Q: What does DFT-PBEsol give for CdZn7S8 (space group P3m1)?
A: The ΔH<sub>f</sub> is -0.78 eV per atom.

Task: estimate the SevenNet-0 (machine-learned potential) result for orthorhombic LiAgIn<sub>2</sub>Se<sub>4</sub> (space group No. 39).
Answer: ΔH<sub>f</sub> -0.62 eV per atom

Q: What does SCAN give for hexagonal BaSb (space group No. 194) (remark: doubtful: it includes the strain energy of another functional's geometry)?
A: The ΔH<sub>f</sub> is -1.11 eV per atom.

Q: What does hybrid DFT (HSE06) give for cubic CaLaLiIn (space group No. 215) (remark: doubtful: it includes the strain energy of another functional's geometry)?
A: The ΔH<sub>f</sub> is -0.35 eV per atom.

Q: What does DFT-PBEsol give for B7N3Sb2As2 (space group P1)?
A: The ΔH<sub>f</sub> is 0.21 eV per atom.

Task: estimate the PET-OMat-S (machine-learned potential) result for monoclinic MnRuIr<sub>4</sub> (space group No. 10).
Answer: ΔH<sub>f</sub> -0.07 eV per atom

Task: estimate the DFT (LDA) result for hexagonal RbKNaAs (space group No. 186).
Answer: ΔH<sub>f</sub> -0.40 eV per atom

Q: What does DFT (r2SCAN) give for rhombohedral HfZrNbN<sub>2</sub> (space group No. 160)?
A: The ΔH<sub>f</sub> is -1.53 eV per atom.